Relaxed structures from a DFT study of these cases:
- an O vacancy with added Se near the interface of amorphous SiO2 on amorphous InGaZnO4
- an O vacancy near the interface of amorphous SiO2 on amorphous InGaZnO4

They can include metastable forms and reference structures, such as a clean host or a free molecule. Learned potentials proposed many of the starting structures, and made any amorphous part.

A periodic cell (Ga20In20O149SeSi35Zn20, charge +4), relaxed in r2SCAN:
245
Lattice="11 0 0 0 11 0 0 0 26.3236" pbc="T T T"
Si 9.333 10.068 0.142
O 4.742 10.237 0.152
O 7.641 9.93 0.262
O 6.759 1.865 0.377
O 9.799 0.519 0.546
Zn 8.89 2.126 0.504
O 1.585 7.448 0.492
O 4.683 3.687 0.559
Zn 0.459 5.787 0.582
Ga 6.297 0.141 0.737
O 2.172 2.482 0.755
O 2.067 10.367 0.824
In 5.409 5.748 0.853
O 9.542 6.014 0.988
O 6.568 7.471 1.165
O 10.037 9.002 1.18
In 8.566 7.581 1.788
Ga 0.958 8.725 1.822
Zn 3.054 3.847 1.957
O 9.146 3.23 2.097
In 1.876 0.976 2.186
O 1.124 4.724 2.198
O 6.064 10.843 2.527
Zn 4.638 9.405 2.604
O 4.353 5.389 2.668
Ga 10.761 3.6 2.835
O 2.796 8.45 2.793
O 0.112 7.455 3.055
Zn 7.915 2.414 3.247
O 6.082 2.849 3.248
O 0.745 10.217 3.179
O 3.501 10.961 3.334
O 0.522 2.028 3.408
O 3.204 2.588 3.505
O 8.193 8.553 3.613
Zn 3.759 6.995 3.695
Ga 5.59 4.522 3.791
Zn 7.449 10.306 3.822
O 7.05 5.647 3.887
Zn 0.932 5.894 3.856
In 5.028 1.236 4.019
Ga 2.295 9.781 4.095
O 8.568 0.875 4.212
O 5.183 8.283 4.245
O 10.434 4.494 4.505
In 10.639 0.597 4.664
In 10.028 8.156 4.655
Zn 6.894 7.443 4.755
O 2.518 6.158 4.971
Ga 2.527 2.199 5.174
In 8.472 4.924 5.254
O 6.252 10.955 5.32
O 1.679 0.592 5.49
O 4.849 4.627 5.497
O 2.719 9.069 5.702
O 10.329 9.835 5.733
O 7.317 3.251 5.761
O 8.703 6.934 5.804
Zn 5.061 9.402 5.913
O 4.215 1.846 5.954
O 0.318 7.055 6.037
In 7.85 1.227 6.317
Zn 10.82 3.564 6.291
Ga 3.204 4.965 6.281
O 10.009 1.793 6.4
O 1.85 3.564 6.357
Ga 2.028 7.545 6.472
Ga 5.729 3.606 6.802
O 6.258 8.027 6.885
O 9.45 4.751 7.279
Ga 10.116 6.534 7.318
In 2.047 10.508 7.281
O 3.284 6.473 7.435
Zn 9.98 9.921 7.578
O 4.288 10.184 7.591
Ga 4.527 1.025 7.673
O 6.151 1.93 7.681
O 8.105 10.541 7.726
O 3.973 3.93 7.894
Zn 5.275 6.684 7.924
Ga 7.524 8.817 7.907
O 6.464 5.003 7.952
O 1.661 8.591 8.14
O 2.752 1.304 8.332
O 9.229 7.888 8.315
Zn 10.303 1.669 8.41
Ga 2.324 3.101 8.384
O 0.303 10.97 8.431
O 8.484 2.381 8.692
Ga 8.002 4.186 8.683
O 0.491 6.123 8.704
O 0.505 3.227 8.875
In 2.342 7.025 9.408
Ga 6.824 1.639 9.482
O 4.587 7.679 9.547
O 5.084 0.736 9.672
Ga 10.824 4.748 9.704
Zn 4.799 4.184 9.772
O 7.278 8.6 9.791
In 4.665 9.71 9.771
O 8.957 5.305 9.888
Ga 8.597 7.156 9.98
Zn 0.817 9.699 9.964
O 3.062 3.184 10.247
O 6.552 3.403 10.196
O 2.678 10.197 10.506
O 3.597 5.68 10.605
In 2.942 1.215 10.718
O 10.306 10.646 10.834
O 7.494 0.843 11.028
O 1.452 8.085 11.108
In 8.38 9.951 11.081
O 0.593 5.073 11.384
O 6.437 6.086 11.419
Ga 4.756 6.982 11.395
O 9.306 7.749 11.521
O 9.613 2.728 11.577
Zn 2.452 4.408 11.602
Ga 10.505 1.13 11.915
O 4.771 8.858 11.927
O 1.268 1.724 12.107
In 7.546 2.728 12.071
In 0.188 7.051 12.421
O 3.784 0.524 12.501
In 2.71 9.307 12.637
Zn 10.689 3.917 12.688
Se 7.371 5.54 12.774
O 7.537 9.573 12.934
O 5.546 2.693 12.952
O 4.422 6.521 13.18
O 9.842 0.141 13.438
Si 4.81 1.289 13.468
O 2.787 4.557 13.516
Zn 8.501 8.003 13.513
Ga 5.685 9.33 13.549
O 10.124 5.599 13.626
O 1.939 7.232 13.669
O 10.371 8.498 13.797
O 1.3 10.384 13.825
O 5.92 0.215 13.909
Si 3.075 6.15 13.958
Zn 7.876 0.235 14.091
O 8.173 2.175 14.097
In 1.706 1.567 14.195
O 10.839 2.758 14.222
Si 10.758 10.003 14.209
O 6.433 5.311 14.441
In 4.657 3.916 14.512
O 3.974 9.349 14.488
O 3.847 1.963 14.618
O 6.525 8 14.576
Si 9.431 2.644 15.043
Si 9.707 5.546 15.2
Si 6.871 6.691 15.401
O 8.515 6.674 15.377
O 9.013 4.135 15.538
O 3.566 5.806 15.528
O 10.365 10.183 15.77
O 10.966 5.803 16.133
Si 3.995 9.627 16.11
O 1.571 1.76 16.178
O 9.622 1.675 16.31
O 5.351 10.447 16.389
O 7.864 10.848 16.377
Si 9.466 0.123 16.725
O 2.728 10.443 16.657
O 4.448 3.826 16.763
O 6.3 6.62 16.876
O 4.193 8.247 16.916
Si 3.472 5.168 17.054
Si 6.478 0.191 17.227
O 6.166 1.796 17.193
Si 2.291 0.891 17.301
O 1.977 4.792 17.457
Si 0.503 5.496 17.627
Si 4.886 2.573 17.833
Si 5.153 7.331 17.83
O 3.634 1.591 17.925
O 4.194 6.058 18.174
O 9.815 10.799 18.243
O 0.653 6.953 18.287
O 1.281 0.695 18.538
O 10.509 4.54 18.453
O 6.559 10.649 18.738
O 5.881 8.108 19.042
Si 10.818 0.661 19.212
O 5.31 3.263 19.212
O 10.04 2.074 19.306
O 2.653 8.088 19.574
Si 1.217 7.358 19.739
Si 10.315 3.588 19.764
Si 5.945 9.582 19.808
O 4.405 9.919 20.172
O 3.142 3.969 20.414
O 0.223 8.376 20.494
O 0.674 3.511 20.61
Si 4.734 3.891 20.6
O 1.415 6.008 20.587
O 0.008 10.988 20.65
O 9.128 4.162 20.719
O 5.259 5.41 20.809
Si 3.371 8.856 20.815
Si 1.799 4.532 21.09
O 6.752 9.652 21.192
Si 0.613 9.686 21.385
O 2.225 9.675 21.606
O 4.111 7.714 21.717
O 5.101 2.984 21.875
Si 5.02 6.414 22.061
Si 8.871 3.955 22.308
O 7.627 2.974 22.55
O 6.491 6.914 22.456
O 6.142 0.781 22.742
O 1.923 4.608 22.688
Si 6.828 10.313 22.705
O 10.949 9.63 22.836
Si 6.173 2.375 22.924
O 8.926 7.977 22.881
O 10.244 3.436 22.981
O 8.421 10.546 22.974
O 8.543 5.363 23.111
O 4.353 5.531 23.274
Si 7.858 6.849 23.269
Si 9.479 9.414 23.422
O 6.169 9.378 23.831
Si 2.919 5.019 23.877
O 5.773 2.798 24.453
Si 10.625 3.409 24.559
O 2.346 6.325 24.662
O 0.774 2.306 24.832
O 2.992 3.681 24.815
O 7.579 6.914 24.879
O 9.655 9.441 25.019
O 2.856 9.062 25.068
O 3.027 0.891 25.186
O 10.942 4.883 25.203
O 9.162 3.127 25.257
Si 2.277 2.344 25.448
In 8.738 5.222 25.604
In 6.174 8.436 25.613
Si 2.763 7.532 25.657
Si 3.151 10.428 25.92
Si 5.965 3.16 26.022
O 4.32 7.218 26.111
O 6.887 4.508 26.236

A periodic cell (Ga20In20O149SeSi35Zn20, charge +4), relaxed in r2SCAN:
245
Lattice="11 0 0 0 11 0 0 0 26.3236" pbc="T T T"
Si 9.393 10.065 0.143
O 4.722 10.196 0.159
O 7.735 10.025 0.3
O 6.76 1.831 0.352
Zn 8.811 2.071 0.425
Zn 0.491 5.728 0.503
O 1.674 7.348 0.482
O 9.984 0.529 0.576
O 4.647 3.61 0.61
Ga 6.27 0.107 0.734
O 2.005 2.336 0.68
O 1.986 10.226 0.723
O 9.569 5.964 0.926
In 5.432 5.724 0.951
O 6.59 7.482 1.128
O 10.114 8.993 1.132
In 0.897 0.764 1.602
In 8.608 7.58 1.637
Ga 1.12 8.615 1.817
Zn 2.965 3.617 1.91
O 9.155 3.184 1.982
O 1.139 4.673 2.119
O 6.091 10.846 2.521
O 4.245 5.471 2.637
Ga 10.757 3.597 2.744
Zn 4.595 9.513 2.686
O 2.796 8.557 2.832
O 0.163 7.38 2.945
Zn 7.913 2.392 3.142
O 0.652 10.183 3.131
O 0.51 1.99 3.244
O 6.117 2.834 3.262
O 3.546 0.079 3.373
O 8.23 8.605 3.427
O 3.467 3.004 3.701
O 6.865 5.548 3.684
Zn 3.72 7.061 3.709
Ga 5.291 4.406 3.774
Zn 0.972 5.845 3.792
Zn 7.497 10.33 3.796
In 5.086 1.237 4.051
Ga 2.258 10.039 4.103
O 8.606 0.919 4.159
O 5.182 8.313 4.262
O 10.411 4.463 4.394
Zn 6.867 7.402 4.432
In 10.102 8.31 4.418
In 10.662 0.718 4.717
In 8.376 4.851 4.925
O 2.468 6.21 4.977
Ga 2.65 2.256 5.159
O 6.317 10.951 5.31
O 1.718 0.675 5.448
O 8.622 6.927 5.403
O 4.862 4.74 5.553
O 10.341 9.885 5.644
O 2.612 9.142 5.674
O 7.332 3.276 5.827
O 4.312 1.889 6.006
O 0.232 7.141 5.964
Zn 5.147 9.388 5.961
In 7.837 1.245 6.288
O 1.864 3.593 6.317
Zn 10.854 3.628 6.25
Ga 3.191 5.039 6.297
O 9.99 1.883 6.405
Ga 1.952 7.602 6.461
Ga 5.701 3.632 6.824
Ga 9.743 6.692 6.874
O 9.435 4.868 7.001
O 6.292 8.085 6.995
In 2.109 10.521 7.31
O 3.191 6.53 7.461
Zn 10.074 9.891 7.513
O 4.358 10.195 7.617
O 8.246 10.623 7.607
Ga 4.595 1.032 7.743
O 6.196 1.987 7.762
O 3.927 3.965 7.882
O 6.509 5.039 7.891
Zn 5.309 6.741 7.995
Ga 7.461 9.017 8.013
O 1.56 8.621 8.127
O 9.152 7.949 8.152
O 2.788 1.299 8.291
Ga 2.292 3.057 8.32
Ga 8.168 4.29 8.302
O 0.319 0.008 8.416
Zn 10.224 1.637 8.422
O 0.464 3.269 8.691
O 8.474 2.53 8.8
O 0.332 6.305 9.09
In 2.313 7.179 9.473
Ga 6.835 1.773 9.598
O 4.561 7.632 9.638
O 5.089 0.853 9.728
Zn 4.457 4.329 9.743
O 9.098 5.178 9.698
Ga 9.67 7.005 9.698
Ga 10.895 4.591 9.807
O 7.018 9.234 9.774
In 4.913 9.709 9.875
Zn 0.865 9.838 10.08
O 2.881 3.159 10.216
O 6.206 3.624 10.258
O 2.794 10.182 10.454
O 3.341 5.706 10.626
In 3.079 1.2 10.751
O 10.315 10.743 10.848
O 7.533 0.94 11.101
In 8.425 9.916 11.177
Se 7.011 4.962 11.274
O 9.451 7.831 11.255
O 1.468 8.181 11.292
O 0.526 4.978 11.497
Ga 4.542 6.95 11.526
O 9.718 2.72 11.707
Zn 2.368 4.327 11.693
O 4.939 8.836 11.943
Ga 10.623 1.141 12.017
O 5.635 5.532 12.145
O 1.407 1.651 12.198
In 7.725 2.598 12.401
O 3.908 0.42 12.509
In 0.126 7.037 12.487
In 2.855 9.333 12.656
Zn 10.577 4.03 12.905
O 5.682 2.53 13
O 3.519 7.093 13.112
O 7.683 9.484 13.08
O 9.94 0.14 13.502
Si 4.914 1.169 13.521
O 3.141 4.445 13.456
O 9.678 5.651 13.622
Ga 5.763 9.221 13.606
O 10.363 8.493 13.825
Zn 8.493 7.928 13.9
O 1.372 10.314 13.916
O 6.017 0.093 13.985
Si 2.8 5.968 14.045
O 1.255 6.232 13.994
Zn 7.962 0.117 14.26
In 1.797 1.55 14.284
O 8.259 2.05 14.344
O 10.891 2.761 14.321
O 6.431 7.644 14.329
Si 10.814 9.975 14.267
O 4.033 9.376 14.545
In 4.838 3.815 14.564
O 3.947 1.855 14.654
O 6.369 5.022 14.966
Si 9.535 2.605 15.222
Si 9.535 5.541 15.258
O 3.494 5.817 15.542
Si 6.696 6.498 15.455
O 8.362 6.659 15.534
O 9.059 4.069 15.7
O 10.354 10.116 15.824
O 1.682 1.936 16.241
O 10.788 5.907 16.177
Si 3.975 9.668 16.156
O 9.775 1.609 16.459
O 5.392 10.37 16.488
O 7.892 10.853 16.485
O 2.732 10.576 16.606
Si 9.507 0.062 16.826
O 4.34 3.791 16.839
O 6.21 6.933 16.909
O 3.974 8.325 17.038
Si 3.404 5.165 17.05
O 6.136 1.79 17.226
Si 6.477 0.193 17.306
Si 2.317 0.979 17.346
O 1.885 4.838 17.43
Si 0.421 5.549 17.609
Si 4.871 2.59 17.886
Si 5.011 7.411 17.877
O 3.653 1.573 18.073
O 4.135 6.062 18.169
O 0.625 6.973 18.335
O 9.84 10.73 18.347
O 10.451 4.565 18.445
O 1.256 0.734 18.527
O 6.541 10.68 18.832
O 5.726 8.147 19.134
Si 10.824 0.679 19.252
O 10.009 2.074 19.33
O 5.351 3.277 19.255
O 2.649 8.099 19.644
Si 10.284 3.605 19.738
Si 1.2 7.381 19.775
Si 5.888 9.61 19.874
O 4.368 9.981 20.298
O 3.138 4.044 20.369
O 0.213 8.43 20.506
O 0.657 3.542 20.567
Si 4.723 3.92 20.603
O 0.075 0.057 20.705
O 9.086 4.175 20.692
O 1.376 6.054 20.67
O 5.286 5.422 20.844
Si 3.363 8.862 20.889
Si 1.781 4.551 21.066
O 6.723 9.634 21.25
Si 0.625 9.718 21.411
O 2.219 9.659 21.701
O 4.103 7.711 21.788
O 5.019 2.999 21.898
Si 5.015 6.409 22.098
Si 8.829 3.96 22.269
O 7.554 3.027 22.541
O 6.47 6.922 22.548
O 6.112 0.802 22.743
O 1.926 4.52 22.671
Si 6.806 10.34 22.728
O 10.934 9.664 22.848
Si 6.114 2.396 22.921
O 10.198 3.394 22.916
O 8.91 8.008 22.896
O 8.401 10.586 22.982
O 8.561 5.369 23.107
O 4.348 5.484 23.283
Si 7.875 6.853 23.29
Si 9.462 9.454 23.407
Si 2.917 4.941 23.855
O 6.171 9.441 23.901
O 5.728 2.791 24.467
Si 10.602 3.334 24.479
O 2.33 6.24 24.645
O 0.745 2.209 24.717
O 2.974 3.602 24.807
O 7.638 6.907 24.908
O 2.921 8.968 25.031
O 9.681 9.521 25
O 2.993 0.803 25.146
O 9.139 3.035 25.184
O 10.925 4.784 25.164
Si 2.235 2.259 25.376
In 8.722 5.139 25.575
Si 2.816 7.438 25.616
In 6.138 8.368 25.586
Si 3.15 10.348 25.884
Si 5.919 3.135 26.036
O 4.371 7.108 26.046
O 6.852 4.477 26.252

A periodic cell (Ga20In20O149SeSi35Zn20, charge +3, net moment 1 μB), relaxed in r2SCAN:
245
Lattice="11 0 0 0 11 0 0 0 26.3236" pbc="T T T"
O 4.765 10.23 0.096
Si 9.343 10.036 0.154
O 7.651 9.908 0.258
O 6.769 1.841 0.406
O 9.815 0.494 0.526
Zn 8.897 2.097 0.519
O 1.586 7.43 0.499
O 4.681 3.666 0.577
Zn 0.449 5.768 0.605
Ga 6.302 0.112 0.74
O 2.173 2.453 0.75
O 2.106 10.35 0.813
In 5.399 5.737 0.863
O 9.532 5.991 0.998
O 6.565 7.455 1.161
O 10.032 8.977 1.207
In 8.556 7.558 1.802
Ga 0.983 8.689 1.857
Zn 3.051 3.819 1.963
O 9.151 3.177 2.123
In 1.894 0.94 2.183
O 1.119 4.681 2.2
O 6.06 10.79 2.52
O 4.352 5.368 2.671
Zn 4.631 9.368 2.66
O 2.791 8.431 2.829
Ga 10.769 3.547 2.853
O 0.124 7.397 3.051
O 0.764 10.197 3.148
O 6.085 2.815 3.213
Zn 7.917 2.361 3.282
O 3.508 10.928 3.344
O 0.543 1.983 3.431
O 3.205 2.548 3.492
O 8.195 8.506 3.639
Zn 3.756 6.97 3.718
Ga 5.601 4.488 3.774
Zn 7.429 10.25 3.837
O 7.057 5.622 3.887
Zn 0.924 5.833 3.879
In 5.033 1.209 4.012
O 8.584 0.8 4.206
Ga 2.278 9.793 4.152
O 5.199 8.233 4.266
O 10.438 4.433 4.518
In 10.649 0.547 4.677
In 10.033 8.081 4.65
Zn 6.895 7.401 4.825
O 2.519 6.103 4.967
Ga 2.529 2.139 5.163
In 8.474 4.873 5.237
O 6.228 10.921 5.303
O 1.717 0.507 5.476
O 4.857 4.575 5.47
O 7.318 3.18 5.705
O 2.756 8.996 5.711
O 10.579 9.721 5.683
O 8.7 6.895 5.817
O 4.221 1.806 5.937
Zn 5.056 9.355 5.942
O 0.303 6.939 6.042
In 7.843 1.18 6.311
O 1.85 3.511 6.335
Zn 10.813 3.485 6.338
Ga 3.221 4.911 6.272
O 10.007 1.718 6.423
Ga 2.015 7.474 6.463
Ga 5.751 3.573 6.784
O 6.25 7.99 6.928
O 9.423 4.696 7.236
Ga 10.062 6.481 7.315
In 2.058 10.411 7.314
O 3.267 6.398 7.441
Zn 10.036 9.815 7.478
O 8.216 10.427 7.462
O 4.308 10.154 7.618
Ga 4.515 0.999 7.666
O 6.153 1.897 7.685
O 3.989 3.852 7.844
O 6.509 4.989 7.866
Zn 5.259 6.664 7.991
Ga 7.484 8.829 7.975
O 1.605 8.493 8.091
O 2.718 1.243 8.273
Ga 2.314 3.037 8.333
O 9.101 7.81 8.384
O 0.287 10.877 8.41
Zn 10.226 1.541 8.487
Ga 8.048 4.207 8.649
O 8.445 2.373 8.737
O 0.486 3.134 8.802
O 0.42 6.078 8.756
In 2.304 7.018 9.403
Ga 6.725 1.754 9.543
O 4.496 7.679 9.557
O 4.989 0.796 9.677
Zn 4.733 4.182 9.71
O 6.99 9.248 9.712
Ga 10.918 4.594 9.763
In 4.865 9.697 9.785
O 9.116 5.208 9.873
Ga 9.373 7.067 10.094
Zn 0.552 9.755 10.06
O 2.998 3.139 10.178
O 6.513 3.545 10.17
O 3.634 5.563 10.549
In 2.895 1.17 10.644
O 2.435 10.176 10.563
O 10.108 0.018 10.695
O 10.672 8.09 10.81
In 8.237 10.226 11.061
O 7.339 1.077 11.156
O 0.71 5.067 11.395
Ga 4.265 7.106 11.476
O 2.364 7.712 11.501
O 9.636 2.91 11.59
Zn 2.547 4.319 11.657
O 8.247 7.085 11.681
Se 6.959 5.853 11.79
O 4.866 8.934 11.923
Ga 10.515 1.31 11.958
O 1.309 1.782 12.114
In 7.576 2.975 12.113
O 3.835 0.588 12.443
In 0.515 7.076 12.511
In 2.854 9.563 12.638
Zn 10.696 4.067 12.746
O 5.606 2.726 12.942
O 7.666 9.624 12.954
O 4.333 6.46 13.21
O 9.905 0.238 13.41
Si 4.889 1.315 13.428
Ga 5.785 9.29 13.543
O 2.854 4.39 13.583
O 10.143 5.723 13.606
Zn 8.548 7.996 13.614
O 10.413 8.591 13.588
O 1.351 10.461 13.845
O 5.958 0.199 13.882
Zn 7.908 0.324 14.035
O 8.224 2.245 14.081
Si 3.058 5.987 14.082
O 1.81 6.948 14.092
Si 10.797 10.061 14.139
In 1.794 1.717 14.205
O 10.887 2.802 14.2
O 6.569 7.797 14.333
O 4.041 9.332 14.48
O 3.955 1.934 14.63
In 4.832 3.881 14.647
O 6.42 5.112 14.846
Si 9.486 2.68 15.039
Si 9.721 5.597 15.178
O 8.511 6.694 15.325
Si 6.836 6.566 15.369
O 9.11 4.158 15.559
O 3.642 5.693 15.607
O 10.329 10.138 15.694
Si 4.003 9.621 16.1
O 1.678 1.865 16.203
O 10.953 5.857 16.159
O 9.683 1.651 16.26
O 5.388 10.393 16.402
O 7.874 10.861 16.379
O 2.74 10.486 16.581
Si 9.482 0.103 16.679
O 4.404 3.746 16.921
O 6.383 6.926 16.865
O 4.107 8.268 16.965
Si 3.507 5.134 17.141
Si 6.493 0.172 17.238
O 6.17 1.772 17.223
Si 2.333 0.905 17.294
O 1.984 4.865 17.54
Si 0.492 5.538 17.64
Si 5.165 7.392 17.825
Si 4.899 2.511 17.927
O 3.676 1.49 18.026
O 4.299 6.055 18.187
O 9.841 10.782 18.198
O 0.606 6.986 18.332
O 1.287 0.675 18.495
O 10.512 4.553 18.463
O 6.563 10.651 18.762
O 5.826 8.136 19.102
Si 10.831 0.645 19.174
O 10.063 2.064 19.281
O 5.361 3.163 19.319
O 2.64 8.114 19.598
Si 10.323 3.58 19.75
Si 1.214 7.364 19.768
Si 5.934 9.604 19.84
O 4.402 9.955 20.242
O 3.152 3.942 20.404
O 0.674 3.51 20.614
Si 4.737 3.855 20.648
O 1.45 6.004 20.591
O 0.22 8.354 20.561
O 0.02 10.972 20.616
O 9.125 4.125 20.713
O 5.257 5.377 20.845
Si 3.369 8.867 20.842
Si 1.812 4.52 21.081
O 6.765 9.673 21.214
Si 0.611 9.692 21.401
O 2.22 9.677 21.643
O 4.104 7.705 21.729
O 5.054 2.98 21.96
Si 5.02 6.409 22.073
Si 8.864 3.94 22.302
O 6.496 6.915 22.449
O 7.607 2.974 22.553
O 1.948 4.589 22.682
Si 6.821 10.308 22.732
O 6.135 0.775 22.784
O 10.933 9.675 22.847
O 8.93 7.975 22.886
Si 6.164 2.368 22.963
O 10.23 3.418 22.989
O 8.408 10.542 23.034
O 8.548 5.357 23.093
O 4.362 5.541 23.303
Si 7.862 6.841 23.263
Si 9.477 9.408 23.444
O 6.152 9.352 23.832
Si 2.926 5.008 23.882
O 5.79 2.789 24.495
Si 10.616 3.396 24.566
O 2.334 6.309 24.665
O 0.773 2.3 24.829
O 2.994 3.671 24.822
O 7.576 6.892 24.873
O 9.673 9.39 25.038
O 2.857 9.041 25.056
O 3.025 0.877 25.162
O 10.931 4.872 25.209
O 9.159 3.11 25.272
Si 2.277 2.328 25.444
In 8.732 5.208 25.61
In 6.168 8.42 25.617
Si 2.757 7.517 25.658
Si 3.167 10.414 25.898
Si 5.976 3.141 26.063
O 4.313 7.2 26.113
O 6.893 4.492 26.28

A periodic cell (Ga20In20O149SeSi35Zn20, charge +1, net moment 1 μB), relaxed in r2SCAN:
245
Lattice="11 0 0 0 11 0 0 0 26.3236" pbc="T T T"
O 6.915 4.528 0.041
O 4.776 10.264 0.041
Si 9.343 10.038 0.13
O 7.649 9.937 0.171
O 6.739 1.859 0.357
O 9.8 0.506 0.469
O 4.658 3.734 0.546
O 1.545 7.453 0.507
Zn 8.859 2.101 0.567
Zn 0.467 5.743 0.597
Ga 6.303 0.131 0.703
O 2.174 2.493 0.711
O 2.14 10.428 0.792
In 5.395 5.779 0.905
O 9.56 5.97 1.001
O 6.631 7.452 1.158
O 9.996 8.986 1.212
In 8.622 7.507 1.889
Ga 0.919 8.651 1.917
Zn 2.996 3.847 1.969
In 1.917 0.98 2.177
O 9.051 3.144 2.166
O 1.061 4.687 2.212
O 6.077 10.733 2.462
Zn 4.623 9.32 2.641
O 4.293 5.371 2.657
O 2.717 8.404 2.816
Ga 10.673 3.563 2.859
O 6.012 2.787 3.08
O 10.993 7.405 3.104
O 0.769 10.21 3.103
O 3.541 10.88 3.3
O 0.486 1.99 3.354
O 3.16 2.493 3.433
Zn 7.883 2.402 3.474
Ga 5.549 4.441 3.722
Zn 3.662 6.946 3.739
O 8.165 8.432 3.696
Zn 7.414 10.184 3.804
Zn 0.794 5.816 3.937
In 5.067 1.155 3.951
O 7.007 5.554 3.95
Ga 2.276 9.802 4.135
O 8.605 0.681 4.182
O 5.148 8.174 4.205
O 10.305 4.459 4.496
In 10.675 0.506 4.591
In 9.96 8.058 4.793
Zn 6.811 7.332 4.853
O 2.433 6.081 4.976
Ga 2.577 2.154 5.162
O 6.196 10.818 5.246
O 1.793 0.487 5.376
O 7.324 2.908 5.435
O 4.767 4.476 5.391
In 8.264 4.828 5.497
O 2.738 8.934 5.665
O 10.735 9.707 5.696
O 4.307 1.84 5.883
O 8.609 6.886 5.924
Zn 4.997 9.296 5.913
O 0.206 6.886 6.113
Zn 10.845 3.493 6.19
In 7.924 1.022 6.298
O 10.123 1.665 6.333
O 1.858 3.498 6.283
Ga 3.208 4.901 6.299
Ga 1.937 7.447 6.456
Ga 5.664 3.321 6.599
O 6.116 7.879 6.892
In 2.041 10.392 7.234
O 9.521 4.579 7.255
O 8.297 10.138 7.274
O 6.766 4.661 7.37
O 3.204 6.386 7.444
Ga 9.966 6.438 7.447
Zn 10.152 9.894 7.5
O 6.181 1.651 7.551
O 4.248 10.094 7.583
Ga 4.479 0.917 7.651
O 4.01 3.818 7.842
Ga 7.451 8.637 7.905
O 1.489 8.517 8.03
O 2.705 1.232 8.091
Zn 5.132 6.8 8.182
Zn 10.392 1.6 8.367
Ga 2.357 2.973 8.432
O 8.495 2.069 8.48
Ga 7.996 3.89 8.521
O 0.362 10.907 8.516
O 8.755 7.434 8.563
O 0.345 6.08 8.761
O 0.537 3.156 8.869
Ga 6.768 1.442 9.363
In 2.153 7.028 9.403
O 4.958 0.779 9.649
O 4.138 7.819 9.574
O 6.852 9.223 9.578
Zn 4.776 4.143 9.711
Ga 10.759 4.626 9.69
O 6.548 3.3 9.82
O 8.902 4.861 9.869
In 4.756 9.72 9.866
O 6.232 6.293 10.047
Ga 8.082 6.55 10.144
O 3.083 3.063 10.217
Zn 0.923 9.862 10.169
O 3.472 5.591 10.446
O 7.547 0.76 10.88
O 2.806 10.282 10.868
O 10.278 10.573 10.93
In 8.35 9.793 10.95
O 1.316 8.11 11.074
In 3.254 1.272 11.17
Ga 4.774 6.82 11.196
O 0.465 5.026 11.381
O 8.973 7.523 11.424
Zn 2.349 4.353 11.483
O 9.524 2.59 11.669
In 7.423 2.732 11.741
Ga 10.538 1.067 11.987
O 4.804 8.645 11.998
O 1.232 1.809 12.074
O 5.394 2.216 12.166
In 0.141 6.983 12.385
Zn 10.425 3.953 12.666
In 2.716 9.016 12.761
Se 7.147 5.039 12.877
O 4.563 6.014 12.914
O 7.568 9.516 12.858
O 3.464 1.007 13.302
Zn 8.385 7.791 13.35
O 2.545 4.285 13.413
O 2.155 6.947 13.396
O 9.857 0.153 13.534
Ga 5.771 9.194 13.546
Si 5.015 1.464 13.553
O 5.926 0.125 13.73
O 10.027 5.61 13.697
O 10.235 8.412 13.667
O 1.255 10.097 13.742
Si 3.22 5.751 13.819
Zn 7.878 0.234 13.851
In 1.906 2.273 14.067
O 10.814 2.837 14.234
Si 10.733 9.879 14.166
O 8.115 2.145 14.427
O 6.69 7.737 14.428
O 4.101 9.225 14.547
O 5.085 2.438 14.812
Si 9.529 2.586 15.166
In 6.629 3.655 15.161
Si 9.732 5.55 15.304
O 3.552 5.743 15.413
O 9.045 4.088 15.693
O 8.676 6.718 15.678
O 10.314 9.995 15.748
Si 7.035 6.878 15.781
O 6.388 5.444 15.991
O 2.066 2.244 16.055
O 0.105 5.68 16.114
Si 4.04 9.8 16.083
O 9.877 1.56 16.349
O 5.399 10.653 16.318
O 2.756 10.72 16.383
O 7.921 10.876 16.552
Si 9.543 0.009 16.734
O 4.516 3.846 17.025
Si 3.689 5.238 16.95
O 6.578 7.762 17.047
Si 2.461 1.142 17.134
O 4.089 8.626 17.183
Si 6.511 0.273 17.28
O 6.327 1.915 17.32
O 2.196 5.008 17.558
Si 0.672 5.536 17.621
O 4.486 6.247 17.941
Si 5.197 7.691 17.903
O 3.795 1.528 18.006
Si 4.968 2.622 17.962
O 1.296 0.962 18.234
O 0.643 7.022 18.271
O 9.974 10.739 18.253
O 10.694 4.548 18.466
O 6.401 10.721 18.795
Si 10.962 0.73 19.09
O 10.101 2.089 19.295
O 5.411 3.158 19.416
O 5.693 8.221 19.358
Si 1.198 7.416 19.73
O 2.645 8.148 19.654
Si 10.401 3.601 19.753
Si 5.846 9.733 19.959
O 3.163 4.037 20.398
O 4.328 10.058 20.439
O 0.342 0.073 20.501
O 0.193 8.431 20.491
O 1.37 6.046 20.561
O 0.712 3.519 20.678
Si 4.738 3.896 20.679
O 9.176 4.165 20.677
O 5.282 5.409 20.877
Si 3.351 8.867 20.935
Si 1.82 4.593 21.081
O 6.758 9.849 21.275
Si 0.624 9.742 21.36
O 4.084 7.698 21.799
O 2.179 9.578 21.785
O 4.994 3.028 22.013
Si 5.043 6.436 22.105
Si 8.865 3.978 22.259
O 6.515 6.976 22.442
O 7.575 3.041 22.476
O 1.978 4.716 22.673
O 10.817 9.841 22.729
Si 6.765 10.387 22.825
O 6.096 0.858 22.915
O 8.924 8.04 22.869
Si 6.148 2.458 22.989
O 10.193 3.418 22.986
O 8.57 5.405 23.032
Si 7.885 6.878 23.246
O 8.338 10.604 23.185
O 4.413 5.572 23.354
Si 9.45 9.471 23.452
O 6.072 9.368 23.846
Si 2.958 5.05 23.898
O 5.833 2.956 24.497
Si 10.595 3.404 24.563
O 2.371 6.326 24.72
O 0.768 2.32 24.797
O 2.996 3.679 24.775
O 7.6 6.904 24.854
O 9.75 9.382 25.028
O 3.033 0.91 25.108
O 2.839 9.066 25.063
O 10.924 4.888 25.179
O 9.153 3.121 25.298
Si 2.275 2.349 25.414
In 8.726 5.221 25.627
In 6.188 8.435 25.637
Si 2.75 7.559 25.702
Si 3.177 10.458 25.875
Si 5.977 3.203 26.088
O 4.305 7.268 26.188
